{"formula": "orthorhombic FeCo3", "sg": "Imma", "xc": "r2SCAN", "optical absorption per unit volume of a small spherical particle in water between 400 and 700 nm [μm²/μm³]": 15, "optical absorption per unit volume of a small spherical particle in water between 700 and 1350 nm [μm²/μm³]": 5.7}
{"formula": "tetragonal BaMgIrSi", "sg": "P4/nmm", "xc": "r2SCAN", "optical absorption per unit volume of a small spherical particle in water between 400 and 700 nm [μm²/μm³]": 26, "optical absorption per unit volume of a small spherical particle in water between 700 and 1350 nm [μm²/μm³]": 8.2}
{"formula": "CaGa2Si2", "sg": "P-3m1", "xc": "r2SCAN", "optical absorption per unit volume of a small spherical particle in water between 400 and 700 nm [μm²/μm³]": 7.4, "optical absorption per unit volume of a small spherical particle in water between 700 and 1350 nm [μm²/μm³]": 1.8}
{"formula": "orthorhombic BaInGa2Ge", "sg": "Imm2", "xc": "r2SCAN", "optical absorption per unit volume of a small spherical particle in water between 400 and 700 nm [μm²/μm³]": 11, "optical absorption per unit volume of a small spherical particle in water between 700 and 1350 nm [μm²/μm³]": 4.2}
{"formula": "Ta3Al", "sg": "Pm-3n", "xc": "r2SCAN", "optical absorption per unit volume of a small spherical particle in water between 400 and 700 nm [μm²/μm³]": 13, "optical absorption per unit volume of a small spherical particle in water between 700 and 1350 nm [μm²/μm³]": 5.0}
{"formula": "orthorhombic La3Pt4Ge4", "sg": "Immm", "xc": "r2SCAN", "optical absorption per unit volume of a small spherical particle in water between 400 and 700 nm [μm²/μm³]": 17, "optical absorption per unit volume of a small spherical particle in water between 700 and 1350 nm [μm²/μm³]": 8.8}
{"formula": "orthorhombic ZrCuZn", "sg": "Immm", "xc": "r2SCAN", "optical absorption per unit volume of a small spherical particle in water between 400 and 700 nm [μm²/μm³]": 14, "optical absorption per unit volume of a small spherical particle in water between 700 and 1350 nm [μm²/μm³]": 3.8}
{"formula": "orthorhombic YIr", "sg": "Pnma", "xc": "r2SCAN", "optical absorption per unit volume of a small spherical particle in water between 400 and 700 nm [μm²/μm³]": 13, "optical absorption per unit volume of a small spherical particle in water between 700 and 1350 nm [μm²/μm³]": 3.8}